HISS gives a (10-10) film of LaScPd2Ga2 (about 12 Å thick, with Zn for the outermost Ga) a WF of 4.13 eV.

rVV10 gives a sulfur substitutional on bromine (SBr) (site 1 of 3) in ZrIBr₂ in No. 38 (1 out of 16) a ΔE_sub of -0.13 eV.

DFT-r2SCAN gives a Ti₄SiC₂As(11-20) slab in No. 187 (thickness t = 4.6 Å) a WF of 3.76 eV.

HLE17 gives a CuSnSb₂(110) slab in No. 122 (thickness t = 10.9 Å) a density of states within about 0.2 eV of the Fermi energy of 0.388 states/eV per atom.